Crystal, Space group, Functional, Remark, Result, measured
LiNbRhTl, F-43m, r2SCAN, -, V/N 16 A^3/atom, -
zincblende MnS, -, r2SCAN+rVV10, -, density 3.45 g/cm3; E_hull (compound itself excluded from the hull) -66 meV per atom; E_coh 4.37 eV atom⁻¹, density = 3.289 g/cm³ (β); MnS (Fm-3m): cohesive energy = 773.7 kJ/mol (enthalpy of atomisation at 298 K)
HMo4N3(21-30) slab, P63/mmc, PBEsol, -, surface energy 2.2 J m⁻², -
Sr2PtSb2, Cmc21, r2SCAN, -, calculated bandgap 0.7 eV, -
alpha-CN2Sr, -, r2SCAN+rVV10, -, pressure coefficient of the mean refractive index 7.69 10⁻³ per GPa; maximum stress-optic constant C 50.2 per TPa; max. AOFM for longitudinal acoustic waves 9.40 10⁻¹⁵ s³/kg; highest value of the Brillouin figure n⁷p²/(ρv) 378.4 10⁻⁹ m² s/kg, -
Zr6N5, C2/m, r2SCAN, -, bulk modulus B0 226 GPa, -
NbNdO6Ti, P3, r2SCANh, 4f levels left out, calculated bandgap 4.9 eV, -
I2Na4Te, I4/mmm, r2SCAN+rVV10, -, V/N 33 A^3/atom, -